transition-state theory on HSE06-D3(BJ)//r2SCAN+rVV10 run on amorphous HfO2 with 6.7 OH/nm², MoO2Cl2 adsorbed on a full inhibitor layer of butylphosphonic acid (bound by BuPO3H2 + OH* → PC4H10O3* + H2O; 3.3 per nm²), less one molecule per cell,, 1.19 nm² cell, gas at 10 Pa (remark: not checked against measurements; one patch of a glass that a learned potential made; with estimated vibrations) finished: log10 of the fractional coverage of physisorbed or chemisorbed intact molecules in equilibrium with the gas at 400 °C, not counting reactions = -5.0
r2SCAN+rVV10 run on polar orthorhombic (Pca21) Hf0.5Zr0.5O2 with Al on 6.25% of the cation sites and Ta on 6.25% of the cation sites, (001) film at -2% biaxial strain, one quasi-random Hf14Zr14Al2Ta2O64 cell finished: average Born effective charge of Al = 3.42 e, average Born effective charge of Hf = 5.24 e, average Born effective charge of Zr = 5.32 e, average Born effective charge of Ta = 6.15 e, average Born effective charge of O = -2.61 e